Computed values

crystal; space group; case; measured; functional; remark; result
GaB₃N₂As₂; Pmm2, #25; -; -; PW91; -; computed bandgap energy 0.2 eV
Pt₃PdGeSi₃; Pm, #6; -; -; DFT-r2SCAN; -; "min. Si–1NN distance 2.409 Å; longest Si–neighbour distance in the first coordination sphere 2.913 Å"
RuCoNi2Si8; R3m; +2.25% shear strain between [1-100] and [0001]; -; DFT-PBEsol; -; computed bandgap energy 0.0 eV
Bi₄AsO₄Br; C2/m, #12; -; -; DFT-PBE; -; "min. Bi–1NN distance 2.230 Å; longest Bi–neighbour distance in the first coordination sphere 2.445 Å"
La₂Ag₁₇; R3̄m, #166; -; -; DFT-PBEsol; -; "electronic density of states near the Fermi level (within about 0.4 eV) 0.467 states/eV per atom; polycrystalline shear modulus in the Voigt-Reuss-Hill approximation 28.12 GPa; VRH-averaged elastic modulus E 77.13 GPa; second-order elastic constant C11 143.3 GPa; second-order elastic constant C12 83.46 GPa; second-order elastic constant C13 71.69 GPa"
ordered LiTa₀.₅Nb₀.₅O₃; R3, #146; -; -; HSE06@PBE; -; computed bandgap energy 5.5 eV
Ba₂LuMn₄O₈; Cmmm, #65; -; -; PBE+U; -; volume 15 Å³/atom
SrCu₂B₂O₆; I4/mcm, #140; (100) in-plane biaxial strain of +3%; -; DFT-HSE06; "not the ground state; doubtful"; largest atomic spin magnetic moment 0.702 μ_B
A-type La₂O₃; -; (112̄0) in-plane biaxial strain of -3%; unstrained La2O3 (P-3m1): electronic permittivity 4 (from refractive index squared), refractive index 2.03 (at 589 nm, only one index listed); DFT-PBEsol; -; "lowest zone-centre optic mode frequency (negative when imaginary) 109.8 cm⁻¹; average electronic part of the relative permittivity 4.945; long-wavelength index of refraction (isotropic average) 2.224"
Fe3Pb; Fm-3m; -; -; DFT-PBE; -; "electronic density of states near the Fermi level (within about 0.2 eV) 0.966 states/eV per atom; average band velocity magnitude at E_F 2.993 10⁵ m/s; spin polarization near the Fermi level -51.22 %; largest atomic spin magnetic moment 2.680 μ_B"
Ca₂Hg₃Si; R3̄m, #166; -; -; DFT-PBE; -; volume 24 Å³/atom
Zn₃P₂; Pn3̄m, #224; P = 8 GPa; -; DFT-PBE; -; electronic density of states near the Fermi level (within about 0.2 eV) 0.116 states/eV per atom
ordered W₀.₅Mo₀.₅Si₂; P2, #3; (010) in-plane biaxial strain of +0.8%; -; SevenNet-0 (machine-learned potential); -; volume 14 Å³/atom
Co₂ZrPt₂; I4/mmm, #139; -; -; MACE-MPA-0 (machine-learned potential); -; bulk modulus B 164 GPa
Zr₂CN; P4/mmm, #123; (100) in-plane biaxial strain of +3%; -; DFT-PBEsol; -; lowest zone-centre optic mode frequency (negative when imaginary) 197.4 cm⁻¹
TlInClBr; P4mm, #99; under uniaxial strain of +1% in the [001] direction; -; DFT (LDA); -; "hole effective mass (harmonic mean over directions) 0.233 m_0; strain energy per atom 0.252 meV atom⁻¹; stress along the uniaxial loading direction (positive for tension) 0.304 GPa"